Computed values

crystal	space group	method	hyperbolic window width [eV]	average interband contribution to Im(ε) in the 800–2500 nm range
SrMgZn2In	Imm2	DFT (r2SCAN)	0.00	22
Mg3Ir2Cu	Cmmm	DFT (r2SCAN)	0.00	37
Y5As4Te	C2/m	r2SCAN+rVV10	0.00	0.68
TiPd	P4/mmm	DFT (r2SCAN)	0.00	35
Ti2Ni9Cu	P4/mmm	DFT (r2SCAN)	0.00	47
Mg2PdGa3	Pmm2	DFT (r2SCAN)	0.00	38
Y2Au2In	P4/mbm	DFT (r2SCAN)	0.00	37
SrRhPdGe2	I-4m2	DFT (r2SCAN)	0.00	25
Ca2Pt4AlSi3	P-4m2	DFT (r2SCAN)	0.00	45
LiO2	Immm	DFT (r2SCAN)	3.56	5.2
InGa2Al2	C2/m	DFT (r2SCAN)	0.00	64
YbCuGe	P6_3/mmc	DFT (r2SCAN)	0.00	32
Y6TeSe2S3	C2/m	DFT (r2SCAN)	0.72	26
La4AuC	C2/c	DFT (r2SCAN)	0.00	39
Mn2FeAl	P4mm	DFT (r2SCAN)	0.00	38
Mg3PdAu	Cmcm	DFT (r2SCAN)	0.00	39
MgAuAl	Pnma	DFT (r2SCAN)	0.00	53
LaCuAl2	Cmcm	DFT (r2SCAN)	0.00	26
Hf8C4ON3	R-3m	DFT (r2SCAN)	0.00	21
Mg5Pd6As	Cmmm	DFT (r2SCAN)	0.00	35
Sc6ZnIn	P4/mmm	DFT (r2SCAN)	0.00	36
Hf2Nb2Zn	I4/mmm	DFT (r2SCAN)	0.00	34
CaLa2Al	P4/mmm	DFT (r2SCAN)	0.00	38
Pd7ZnP2	I4/mmm	DFT (r2SCAN)	0.00	31